First-principles data

SrIn4Bi2 [#12], at the lattice parameters of BaIn4Bi2 by PET-OMAD-S (machine-learned potential) (remark: doubtful: it relaxed to a cell whose proportions differ from the given one's by over 8%) => lowest optical phonon at the zone centre (negative if imaginary) 29.24 cm⁻¹